Computed values

1. Ru in P63/mmc, ordered alloy with Li on 1 of 16 Ru sites, neutral Ru15Li cell of symmetry P-6m2: r²SCAN (remark: good to about 1 Å³) ΔV per Li atom vs. the undoped host -1.4 Å³